Computed values

ZrNi5 (Cmmm), on the lattice of TiNi5 | r²SCAN | density of states N(E) averaged over approximately E_F ± 0.2 eV: 0.870 states/eV per atom
Y5In (P4/mmm) | GGA-PBEsol | density of states N(E) averaged over approximately E_F ± 0.4 eV: 1.283 states/eV per atom | maximum zone-centre phonon frequency ω_max of the modelled cell: 162.3 cm^-1